Within HSE06 (partly with r²SCAN force constants) + T-matrix and Boltzmann transport, interstitial As in wurtzite AlN [P63mc] (neutral, 1 unpaired electron, 1e20 defects/cm³, averaged over directions) (remark: the same calculation in r2SCAN missed its lab check; leaves out scattering by the defect's spin or reorientation) is found to have a κ$_{ph}$ at 300 K for a 20 nm phonon-boundary scattering length of 24.2 W/(m·K), a κ$_{ph}$ at 300 K for a 100 nm phonon-boundary scattering length of 43.3 W/(m·K) and a κ$_{ph}$ at 300 K for a 1000 nm phonon-boundary scattering length of 62.7 W/(m·K).
A Be dopant on a Ga site (Be$_\text{Ga}$) in GaInZnO$_4$ [R3m, #160] (ordered host, defect charge +1, carrier scattering of phonons omitted, direction-averaged) was studied in PBEsol (partly with r²SCAN force constants) + T-matrix and Boltzmann transport (remark: the same calculation in r2SCAN missed its lab check on dopants that give free carriers; the defect's scattering is probably a little low; the real, disordered material conducts heat much less well), where its phononic thermal conductivity at 300 K with 1 × 10¹⁷ defects per cubic centimeter equals 22.7 W/(m·K), its κ$_{lat}$(300 K) at a defect concentration of 1×10¹⁸ cm⁻³ equals 22.6 W/(m·K), its phonon contribution to the thermal conductivity at 300 K with 1 × 10¹⁹ defects per cm³ equals 21.7 W/(m·K), its lattice thermal conductivity at 300 K for a defect concentration of 1 × 10²⁰ cm⁻³ equals 17.3 W/(m·K) and its lattice thermal conductivity at 300 K for a defect concentration of 1 × 10²¹ cm⁻³ equals 10.0 W/(m·K).
Interstitial Zn in 4H-SiC [P63mc] (4H polytype, neutral, 1e20 defects/cm³, averaged over directions) was studied in r²SCAN + T-matrix and Boltzmann transport (remark: this method missed its lab check), where its κ$_{ph}$ at 300 K for a 20 nm phonon-boundary scattering length equals 23.9 W/(m·K), its κ$_{ph}$ at 300 K for a 100 nm phonon-boundary scattering length equals 48.5 W/(m·K) and its κ$_{ph}$ at 300 K for a 1000 nm phonon-boundary scattering length equals 77.5 W/(m·K).
A N dopant on an O site (N$_\text{O}$) in alpha-Ga$_2$O$_3$ [R$\bar{3}$c, #167] (charge state +5, off-site N (interstitial–vacancy-like), free-carrier scattering neglected, defect concentration 1×10²⁰ cm⁻³) was studied in HSE06 (partly with r²SCAN force constants) + T-matrix and Boltzmann transport (remark: the same calculation in r2SCAN missed its lab check on dopants that give free carriers; the defect's scattering is probably a little low), where its lattice thermal conductivity perpendicular to the c axis at 300 K equals 9.03 W/(m·K) and its κ$_{ph}$(300 K) along c equals 10.3 W/(m·K).
Within HSE06 (partly with r²SCAN force constants) + T-matrix and Boltzmann transport, a Cu dopant on a Ga site (Cu$_\text{Ga}$) in wurtzite GaN (zero charge, 2 unpaired e⁻, directional avg.) (remark: the same calculation in r2SCAN missed its lab check; leaves out scattering by the defect's spin or reorientation; rough, as it's largely extrapolated to long waves; rough, as its electronic state depends on the k-points) is found to have a lattice thermal conductivity at 300 K for a defect concentration of 1 × 10²¹ cm⁻³ of 34.6 W/(m·K).
Interstitial Si in alpha-Al2O3 [R-3c] (charge +2, no free-carrier scattering, 1e20 defects/cm³) was studied in r²SCAN + T-matrix and Boltzmann transport (remark: this method missed its lab check on dopants that give free carriers; the defect's scattering is probably a little low), where its lattice thermal conductivity perpendicular to the c axis at 300 K equals 25.2 W/(m·K) and its κ$_{ph}$(300 K) along c equals 26.2 W/(m·K).
A Ru dopant on an In site (Ru$_\text{In}$) in bixbyite In$_2$O$_3$ [Ia$\bar{3}$, #206] (In(S$_6$) site, +2 charge state, 3 unpaired electrons, without free-carrier scattering, defect density 1×10^20 cm^-3) was studied in PBEsol (partly with r²SCAN force constants) + T-matrix and Boltzmann transport (remark: the same calculation in r2SCAN missed its lab check on dopants that give free carriers; the defect's scattering is probably a little low; leaves out scattering by the defect's spin or reorientation; the change in the bonds probably reaches beyond the atoms calculated), where its κ$_{ph}$ at 300 K for a 20 nm phonon-boundary scattering length equals 3.33 W/(m·K), its κ$_{ph}$ at 300 K for a 100 nm phonon-boundary scattering length equals 5.53 W/(m·K) and its κ$_{ph}$ at 300 K for a 1000 nm phonon-boundary scattering length equals 9.36 W/(m·K).
Within r²SCAN + T-matrix and Boltzmann transport, interstitial Cu (Cu$_\text{i}$) in cubic diamond (C) (charge state -2, 1 unpaired electron, free-carrier scattering neglected) (remark: this method missed its lab check on dopants that give free carriers; leaves out scattering by the defect's spin or reorientation; rough, as it's largely extrapolated to long waves) is found to have a lattice thermal conductivity at 300 K for a defect concentration of 1 × 10²¹ cm⁻³ of 90.4 W/(m·K).
Within PBEsol (partly with r²SCAN force constants) + T-matrix and Boltzmann transport, interstitial Si (Si$_\text{i}$) in BN [F$\bar{4}$3m, #216] (+2 charge state, excluding phonon scattering by free carriers) (remark: the same calculation in r2SCAN missed its lab check on dopants that give free carriers; the defect's scattering is probably a little low; from a small supercell, whose images affect the defect strongly) is found to have a phononic thermal conductivity at 300 K with 1 × 10¹⁷ defects per cubic centimeter of 862 W/(m·K), a κ$_{lat}$(300 K) at a defect concentration of 1×10¹⁸ cm⁻³ of 811 W/(m·K), a phonon contribution to the thermal conductivity at 300 K with 1 × 10¹⁹ defects per cm³ of 575 W/(m·K) and a lattice thermal conductivity at 300 K for a defect concentration of 1 × 10²⁰ cm⁻³ of 229 W/(m·K).
Within PBEsol (partly with r²SCAN force constants) + T-matrix and Boltzmann transport, a N dopant on an O site (N$_\text{O}$) in zincite (ZnO) (q = +1, S = 2/2, n$_{def}$ = 1×10²⁰ cm⁻³, without phonon–carrier scattering, orientational average) (remark: the same calculation in r2SCAN missed its lab check on dopants that give free carriers; the defect's scattering is probably a little low; leaves out scattering by the defect's spin or reorientation; from a small supercell, whose images affect the defect strongly; sensitive to a small gap between the defect's levels) is found to have a κ$_{ph}$ at 300 K for a 20 nm phonon-boundary scattering length of 9.04 W/(m·K), a κ$_{ph}$ at 300 K for a 100 nm phonon-boundary scattering length of 16.4 W/(m·K) and a κ$_{ph}$ at 300 K for a 1000 nm phonon-boundary scattering length of 25.5 W/(m·K).
Within r²SCAN + T-matrix and Boltzmann transport, a Be dopant on a Sn site (Be$_\text{Sn}$) in tetragonal rutile SnO$_2$ (charge state -2, off-center Be, phonon-carrier scattering neglected, directionally averaged) (remark: this method missed its lab check on dopants that give free carriers; the defect's scattering is probably a little low) is found to have a phononic thermal conductivity at 300 K with 1 × 10¹⁷ defects per cubic centimeter of 47.1 W/(m·K), a κ$_{lat}$(300 K) at a defect concentration of 1×10¹⁸ cm⁻³ of 46.7 W/(m·K), a phonon contribution to the thermal conductivity at 300 K with 1 × 10¹⁹ defects per cm³ of 43.1 W/(m·K), a lattice thermal conductivity at 300 K for a defect concentration of 1 × 10²⁰ cm⁻³ of 27.8 W/(m·K) and a lattice thermal conductivity at 300 K for a defect concentration of 1 × 10²¹ cm⁻³ of 11.0 W/(m·K).